{"formula": "TiAs2", "sg": "Pnnm", "xc": "DFT (r2SCAN)", "PDOS(EF) of titanium 3d orbitals per eV per atom of Ti": 0.30, "PDOS(EF) of arsenic 4s orbitals per eV per atom of As": 0.012, "PDOS(EF) of arsenic 4p orbitals per eV per atom of As": 0.099}